Computed values

compound  space group  case  functional  remark  result
Ta2NbN3  P-6  neutral Nb vacancy, 36-atom cell, from the pure elements  DFT-PBE  doubtful: it includes the strain energy of another functional's geometry  E_form 3.69 eV
cubic perovskite cesium cadmium fluoride  Pm-3m  In at the Cd position (In_Cd), 1 out of 8  PBE+D3  -  calculated largest spacing between adjacent energy levels near the Fermi level 2.854 eV; calculated E_LUMO − E_HOMO 0.000 eV
BAl2P2As  Imm2  -  DFT (r2SCAN)  -  length of lattice vector a 3.680 Å; b lattice parameter 11.07 Å; c 5.318 Å; mass density 3.090 g/cm^3; ⟨d_NN⟩ 2.137 Å; shortest interatomic distance 1.982 Å
CoNiGeSi  Pmn21  (010) surface, 15.8 Å film  DFT-PBEsol  -  electronic density of states near the Fermi level (within about 0.2 eV) 0.647 states/eV per atom
ZnSe  Imm2  P substituting for Se, under -0.75% of biaxial strain in the (110) plane, 1 in 16  PET-MAD-S 1.6 (machine-learned potential)  -  substitution energy 1.63 eV
SrSn4  Cmcm  -  MACE-MPA-0 (machine-learned potential)  -  E_form -0.33 eV atom⁻¹
MgS2  R-3m  (11-20) slab, 15.9 Å thick  r2SCAN+D4  -  E_vac − E_VBM 5.33 eV
molybdenum diselenide (MoSe2)  -  neutral Se-on-Mo antisite defect (Se_Mo) in a sheet, supercell of 36 atoms  DFT (LDA)  -  E_vac − E_VBM 5.37 eV
Pb4Se3Te  R-3m  -  DFT-PBEsol  -  length of lattice vector a 4.375 Å; c 42.85 Å
NaLiNb2O6  R3  neutral Li-on-Nb antisite defect (Li_Nb) (site 1 of 2), 40-atom supercell, elemental reference states  BLYP  doubtful: it includes the strain energy of another functional's geometry  E_form 11.25 eV
CSi3  R3m  (11-20) slab, 8.3 Å thick  Tersoff (force field)  -  surface energy σ 1.15 J/m2
Tl4In3GaSe8  P-42m  -  PET-OMAD-S (machine-learned potential)  -  volume per atom 26.7 Å3/atom